Calculated properties

Within r²SCAN, a (3 3 1) slab of Ni₇Pt [Fm3̄m] is found to have an E_surf of 2.29 J/m2. A (1 0 1) slab of CaPbCu₂SnTe₄ [P1] was studied in r2SCAN+rVV10, where its E_surf equals 0.40 J/m2. A (1 0 1) slab of BaOs₂Si₂ [Fddd] was studied in r²SCAN, where its E_surf equals 1.49 J/m2. A (1 1 1) slab of FeCoB [Fmmm] was studied in r²SCAN, where its E_surf equals 2.70 J/m2. The (110) surface of Pd2AgCd [I4/mmm] was studied in r²SCAN, where its E_surf equals 1.37 J/m2. Within r²SCAN, a (1 1 0) slab of Pt₃Si₂ [P2₁/m] is found to have an E_surf of 1.05 J/m2. A (0001) slab of NaY₂Hf₄C₂N₅ [R3̄m] was studied in GGA-PBEsol (remark: may be polar), where its E_surf equals 1.67 J/m2. A (2 0 1) slab of ScHf₂TiN₄ [Cmmm] was studied in GGA-PBEsol, where its E_surf equals 1.61 J/m2. A (1 1 1̄) slab of CoCrB₂O₆ [C2/c] was studied in r2SCAN+U, where its E_surf equals 0.83 J/m2. Within r²SCAN, a (1 0 0) slab of Ba₄ZnGa₁₂Ge₄P₆ [I4̄3m] is found to have an E_surf of 0.95 J/m2. A (213̄0) slab of scandium aluminate (ScAlO₃) [P6₃cm] was studied in r²SCAN, where its E_surf equals 1.42 J/m2. Within r²SCAN, a (3 1 0) slab of Sr₆La₂Al₄O₁₅ [C2] is found to have an E_surf of 1.00 J/m2. Within r2SCAN+U, a (1 1 1̄) slab of LaCuO₃ [C2/c] is found to have an E_surf of 0.78 J/m2. Within r²SCAN, a (3 3 1) slab of OsIrAl₂ [Fm3̄m] is found to have an E_surf of 2.87 J/m2. The (101) surface of HgCdAs2P2 [P41] was studied in r²SCAN (remark: may be polar), where its E_surf equals 0.54 J/m2. Within r²SCAN, a (101̄1) slab of CoRu₃Sb₉Te₃ [R3] (spin polarisation off) (remark: may be polar) is found to have an E_surf of 0.86 J/m2. A (011̄3) slab of Cs₇Ag₃ [P3̄m1] was studied in GGA-PBEsol, where its E_surf equals 0.14 J/m2. Within r²SCAN, the (10-10) surface of Cu6AlSi [P-6m2] is found to have an E_surf of 1.27 J/m2. A (0001) slab of LuTi₂B₄C [R3̄m] was studied in r²SCAN, where its E_surf equals 3.27 J/m2. A (3 1 0) slab of ZnBe₃Te₄ [P4̄3m] was studied in r²SCAN (remark: perhaps lowered by a distortion), where its E_surf equals 0.60 J/m2. Within r²SCAN, a (1 0 0) slab of sulvanite-type copper tantalum sulfide [P4̄3m] is found to have an E_surf of 0.49 J/m2. Within r²SCAN, a (1 0 1) slab of Na₄Ag₂O [I4/mmm] is found to have an E_surf of 0.31 J/m2. A (0 0 1) slab of Ba₄InO [Cmcm] was studied in r2SCAN+rVV10 (remark: perhaps lowered by a distortion), where its E_surf equals 0.48 J/m2. Within r²SCAN, a (112̄4) slab of Sc₂SiBSe [P6̄m2] is found to have an E_surf of 1.29 J/m2.